Computed values

Task: estimate the PBEsol on HSE06 geometries result for F on O's site in rutile TiO2 (space group P42/mnm) (charge 0, spin 1/2, about Cs symmetry, nucleus: Ti with 6 O at 1.88 to 2.01 Å, 2.84 Å from the atom with the most spin) (remark: hardly checked against measurements for such a metal; much of the isotropic part may be the PAW potential's error; the orbital term is left out, and may be large).
Answer: isotropic ⁴⁷Ti hyperfine coupling a 4.92 MHz